Within r2SCAN meta-GGA, a cubic intermetallic Ti₆Rh₇Ga₁₆(100) slab (space group Fm-3m, #225) is found to have an electron work function of 4.39 eV.

Within r2SCAN meta-GGA, a tetragonal intermetallic FeIr₄(120) slab (space group I4/m, #87) is found to have an electron work function of 4.76 eV.